Computed values

With r2SCAN + T-matrix, we obtain for Al_i in cubic diamond (C) (charge -1) (remark: not checked against measurements) a lowest resonant phonon-scattering frequency (sharp or broad, from the scattering phase shifts) of 10 THz.
Calculations on Ir on Si's site in 4H-SiC in P63mc (4H polytype, hexagonal (h) Si site, charge +1) with HSE06 (partly with r2SCAN force constants) + T-matrix (remark: not checked against measurements; the defect's scattering is probably a little low; a charged defect's resonance can depend on the cell's size; from a small supercell, whose images affect the defect strongly) yield a lowest resonant phonon-scattering frequency (sharp or broad, from the scattering phase shifts) of 3.4 THz.
Calculations on Ag on Al's site in wurtzite AlN in P63mc (charge -2) with HSE06 (partly with r2SCAN force constants) + T-matrix (remark: not checked against measurements; the defect's scattering is probably a little low; a charged defect's resonance can depend on the cell's size; from a small supercell, whose images affect the defect strongly) yield a lowest resonant phonon-scattering frequency (sharp or broad, from the scattering phase shifts) of 2.6 THz.
With PBEsol (partly with r2SCAN force constants) + T-matrix, we obtain for Co_i in α-Al2O3 in R-3c (charge +1, 2 unpaired electrons) (remark: not checked against measurements; the defect's scattering is probably a little low; a charged defect's resonance can depend on the cell's size; leaves out scattering by the defect's spin or reorientation) a lowest resonant phonon-scattering frequency (sharp or broad, from the scattering phase shifts) of 5.1 THz.
With r2SCAN + T-matrix, we obtain for W on Si's site in diamond cubic Si in Fd-3m (neutral, 2 unpaired electrons) (remark: not checked against measurements; leaves out scattering by the defect's spin or reorientation) a lowest resonant phonon-scattering frequency (sharp or broad, from the scattering phase shifts) of 2.2 THz.
Calculations on B on Mg's site in MgO in Fm-3m (charge +1, B relaxed off the site) with r2SCAN + T-matrix (remark: not checked against measurements; the defect's scattering is probably a little low; a charged defect's resonance can depend on the cell's size) yield a lowest resonant phonon-scattering frequency (sharp or broad, from the scattering phase shifts) of 6.2 THz.
With PBEsol (partly with r2SCAN force constants) + T-matrix, we obtain for Co_i in cubic BP (charge +1, 2 unpaired electrons) (remark: not checked against measurements; leaves out scattering by the defect's spin or reorientation; from a small supercell, whose images affect the defect strongly) a lowest resonant phonon-scattering frequency (sharp or broad, from the scattering phase shifts) of 5.3 THz.